tetragonal VGaAl2 [I4/mmm] was studied in r2SCAN, where its plasma energy ħω_p equals 1.6 eV, its root-mean-square Fermi velocity equals 0.35 ×10⁶ m/s, its logarithmic moment ωln of the Eliashberg function equals 28 meV, its Allen–Dynes root-mean-square phonon frequency ω2 equals 33 meV, its λ⟨ω²⟩ equals 43 meV² and its λ-weighted median phonon energy equals 34 meV.
La2Au3GaAl4 [P-4m2] was studied in PBEsol with spin–orbit coupling, where its Drude plasma frequency in the a direction equals 5.0 eV and its plasma frequency ωp along c equals 2.9 eV.